Q: What does DFT-PBE give for orthorhombic ordered GaP0.5As0.25Sb0.25 in Pmm2, orthorhombic (under biaxial strain of -2% in the (100) plane)?
A: The hole conductivity effective mass (directional harmonic mean) is 0.108 m_0, the energy difference ΔE with respect to the unstrained lattice is 8.951 meV atom⁻¹ and the average in-plane normal stress (+ tensile, − compressive) is -2.970 GPa.

Q: What does SCAN give for Zr2CN in Pnma (remark: doubtful: it includes the strain energy of another functional's geometry)?
A: The energy relative to the ordered Pm structure is 5.334 meV atom⁻¹.

Q: What does PET-MAD-S 1.6+D3(BJ) (machine-learned potential) give for cubic NaKGeF6 in F-43m, cubic?
A: The cell volume per atom is 14.5 Å³ per atom.

Task: estimate the SevenNet-l3i5 (machine-learned potential) result for trigonal Al5GaPAs5 in P3m1, trigonal.
Answer: cell volume per atom 18.4 Å³ per atom

Q: What does DFT-PBEsol give for Ba2AlTaO6 in Fm-3m (started as R-3)?
A: The volumetric mass density is 7.682 g/cm3, the nearest-neighbor distance averaged over all atoms is 2.138 angstrom, the lattice parameter a is 7.938 angstrom and the closest interatomic contact involving aluminum is 1.966 angstrom.

Task: estimate the MACE-MPA-0 (machine-learned potential) result for In3Cu5O4 in Pm.
Answer: cell volume per atom 16.5 Å³ per atom

Q: What does DFT-PBE give for PtNiGe2 in Pmc21 (-1% uniaxial strain along [100])?
A: The theoretical VBM–CBM gap is 0.00 eV.

As measured, Ir (Fm-3m) has a bulk modulus of 341 GPa (fcc, 300 K, neon pressure medium, to 70 GPa, XRD compression).
Q: What does CHGNet 0.3.0 (machine-learned potential) give for face-centered cubic iridium?
A: The bulk modulus K is 350 GPa.